Q: What does r2SCAN+rVV10 shifted to the HSE06 gap give for KBa4Cl10 [#12]?
A: The refractive index at 589 nm is 2.92.

Task: estimate the r2SCAN shifted to the HSE06 gap result for Ca2IrO4 [#61].
Answer: refractive index at 589 nm 1.21

Task: estimate the r2SCAN shifted to the HSE06 gap result for Ba3O2(AsO4) [#36].
Answer: refractive index at 589 nm 1.46

Task: estimate the r2SCAN+U+rVV10 shifted to the HSE06 gap result for MoS2Cl3 [P21/c].
Answer: refractive index at 589 nm (perpendicular to the ab plane) 2.67, refractive index at 589 nm (along a) 2.73 and refractive index at 589 nm (along b) 2.91